First-principles data

With B3LYP-D4/C-PCM, we obtain for the second transition state in the aqueous cleavage of the Si-O bond of Si(OH)3-OB(OH)3⁻ (a cluster model of borosilicate glass) by OH⁻ (3 further explicit waters, etchant at 1 mol/L, associative path; at this point: Si-O breaks and H transfer) (remark: continuum solvation is poor at so high a charge) a Si–O distance to the leaving group of 1.904 Å and an imaginary frequency (absolute value) of 651 1/cm.
With B3LYP-D4/C-PCM, we obtain for the third transition state in the aqueous cleavage of the Si-O bond of Si(OSiH3)(OH)2-OSiH3 (a cluster model of SiO2) by water (helped by HF) (3 further explicit waters, etchant at 1 mol/L, associative path; at this point: Si-O breaks) a Si–O distance to the leaving group of 2.276 Å and an imaginary frequency (absolute value) of 142 1/cm.
Calculations on the second intermediate in the aqueous cleavage of the Si-O bond of Si(OH)3-OH by NH2OH (by its O) (3 further explicit waters, etchant at 1 mol/L, associative path; at this point: adduct) with B3LYP-D4/C-PCM yield a Si–O distance to the leaving group of 1.909 Å.
With B3LYP-D4/C-PCM, we obtain for the third intermediate in the aqueous cleavage of the Si-O bond of SiF3-OSi(OSiH3)3 (a cluster model of SiO2) by water (3 further explicit waters, in pure water, associative path; at this point: adduct) a Si–O distance to the leaving group of 1.908 Å.
Calculations on the first transition state (TS1) for aqueous Si-O scission in the SiO₂ model cluster Si(OSiH₃)₂(OH)-OH by HF in the presence of H₃O⁺ (3 further explicit waters, etchant at 1 mol/L, its parts already together, associative path; at this point: Si-F forms and H transfer) with B3LYP-D4/C-PCM yield a Si–O distance to the leaving group of 1.658 Å, an imaginary frequency (absolute value) of 228 1/cm, a forming Si–F bond distance of 2.224 Å and an attack angle relative to the bond to the leaving group of 80 degrees.
With ωB97X-D3(BJ), we obtain for the transition state of the gas-phase silylation MoO2(acac)2 + Si2H6 → MoO2(SiH3)(acac) + SiH3OC(CH3)(CHC(CH3)(O)) (singlet path; acac: acetylacetonate) a forming Si–O bond length of 2.20 Å and a Mayer bond order of the forming Si-O bond of 0.39.
With B3LYP-D4/C-PCM, we obtain for the third intermediate in the aqueous cleavage of the Si-O bond of Si(OH)F2-OSiH3 (a cluster model of SiO2) by NH3 (3 further explicit waters, etchant at 1 mol/L, associative path; at this point: adduct) a Si–O distance to the leaving group of 1.985 Å, an internuclear separation R(Si–N) of the new bond of 1.946 Å and a ∠(new bond, bond to LG) of 85 degrees.
With B3LYP-D4/C-PCM, we obtain for the intermediate in the aqueous cleavage of the Si-O bond of Si(OH)-O at a bridgehead of the cage Si(OSiH2O)3SiH (a cluster model of SiO2) by HF2⁻ (3 further explicit waters, etchant at 1 mol/L, associative path; at this point: adduct) a Si–O distance to the leaving group of 1.803 Å, an internuclear separation R(Si–F) of the new bond of 1.711 Å and a ∠(new bond, bond to LG) of 178 degrees.
Calculations on TS1 for Si–O cleavage by HF in the SiO₂ cluster model Si(OSiH₃)(OH)₂-OSiH₃ in aqueous solution (2 further explicit waters, etchant at 1 mol/L, associative path; at this point: Si-F forms and 2 H transfers) with B3LYP-D4/C-PCM yield a Si–O distance to the leaving group of 1.643 Å, an imaginary frequency (absolute value) of 179 1/cm, a forming Si–F bond distance of 2.108 Å and an attack angle relative to the bond to the leaving group of 83 degrees.
Calculations on the transition state of the gas-phase reaction Al(CH3CH(CH3)O)(CH3)2 + Si(CH3)(OSiH3)3 → Al(CH3)3 + Si(OSiH3)3(OCH(CH3)2) (singlet path; second reactant: a molecular model of a methyl; surface modeled: a low-k organosilicate) with ωB97X-D3(BJ) (remark: another of the model's groups binds in the highest saddle, which may lie too low) yield a forming Si–O bond length of 1.83 Å and a Mayer bond order of the forming Si-O bond of 0.65.
With B3LYP-D4/C-PCM, we obtain for the first intermediate in the aqueous cleavage of the Si-O bond of SiF3-OSi(OH)F2 (a cluster model of SiO2) by F⁻ (3 further explicit waters, etchant at 1 mol/L, associative path; at this point: adduct) a Si–O distance to the leaving group of 1.670 Å.
Calculations on the gas-phase reaction Si(CH3)3(N(CH3)2) + HOSiH2OSiH2OH → Si(CH3)3(OSiH2OSiH2OH) + HN(CH3)2 (second reactant: a molecular model of a pair of neighbouring silanols; surface modeled: silica) with ωB97X-D3(BJ) yield a length of the new silicon–oxygen bond in the first reaction product of 1.66 Å, a Mayer bond order (MBO) of the newly formed Si–O bond in the first product of 1.02, a length of the new hydrogen–oxygen bond in the first reaction product of 0.96 Å, a Mayer bond order (MBO) of the newly formed H–O bond in the first product of 0.93, a Hirshfeld partial charge on Si at the reaction center of the first product of 0.45 e and a r(H–N) for the bond formed in the second product of 1.01 Å.